First-principles data

HSE predicts that Mg4SSe2SnTe2 in Pm (remark: doubtful: it includes the strain energy of another functional's geometry) has a mixing energy relative to Mg4SnS3Te2 and Mg4SnSe3Te2 in the R3m structure of 4.118 meV per atom.